| Crystal | Symmetry | Case | Functional | Remark | Result |
|---|---|---|---|---|---|
| orthorhombic CdSnPSb | I2$_1$2$_1$2$_1$ | Pb incorporated on the Sn sublattice (PbSn), on 1 of 8 sublattice sites | DFT-LDA | - | calculated energy gap between occupied and unoccupied states 0.000 eV |
| monoclinic Cd$_6$S$_2$Se$_3$Te | Pm | neutral antisite S on the Se sublattice (SSe) (site 3 of 3), 24-atom host supercell | DFT-LDA | - | calculated energy gap between occupied and unoccupied states 0.101 eV |
| trirutile MgBi$_2$O$_6$ | - | Ta incorporated on the Bi sublattice (TaBi), on 1 of 8 sublattice sites | GGA-PBEsol | - | calculated energy gap between occupied and unoccupied states 0.000 eV |
| tetragonal Hg$_8$SeTe$_7$ | P-42m | Ga incorporated on the Hg sublattice (GaHg) (next to 1 Se and 3 Te), 6.25% Ga substitution | HSE | - | calculated energy gap between occupied and unoccupied states 0.000 eV |
| Sn2Ge13Si | P3m1 | neutral Si-on-Ge antisite (site 12 of 13), 48-atom cell | r²SCAN | - | calculated energy gap between occupied and unoccupied states 0.000 eV |
| Rb2PdBr4Cl2 | I4/mmm | neutral Cl vacancy, 36-atom cell | GGA-PBEsol | - | calculated energy gap between occupied and unoccupied states 0.183 eV |
| rhombohedral Cd$_4$S$_3$Se | R3m | Ga incorporated on the Cd sublattice (GaCd) (site 1 of 8), on 1 of 24 sublattice sites | GGA-PBEsol | - | calculated energy gap between occupied and unoccupied states 0.000 eV |
| pyrochlore calcium pyroniobate | - | Mo incorporated on the Nb sublattice (MoNb), on 1 of 8 sublattice sites | HSE | - | calculated energy gap between occupied and unoccupied states 1.632 eV; net spin magnetisation per cell 1 μ_B; largest on-site spin moment 0.601 μ_B |
| monoclinic Ba$_2$OsHO$_6$ | Cm | neutral O vacancy (VO) (site 1 of 5), 30-atom host supercell | HSE | not the ground state | calculated energy gap between occupied and unoccupied states 1.408 eV; net spin magnetisation per cell 3 μ_B; largest on-site spin moment 0.458 μ_B |
| cubic cuprous nitride | - | Cd incorporated on the Cu sublattice (CdCu), on 1 of 24 sublattice sites | HSE | - | calculated energy gap between occupied and unoccupied states 0.000 eV |
| titanite-type CaGe2O5 | C2/c | Co substituting for Ge (6-fold site), 1 in 8 | HSE | - | calculated energy gap between occupied and unoccupied states 2.411 eV; net spin magnetisation per cell 1 μ_B; largest on-site spin moment 0.765 μ_B |
| orthorhombic K$_3$Na$_2$I$_5$ | Immm | S incorporated on the I sublattice (SI) (next to 4 K and 2 Na), on 1 of 15 sublattice sites | evGW@r²SCAN | - | calculated energy gap between occupied and unoccupied states 4.228 eV |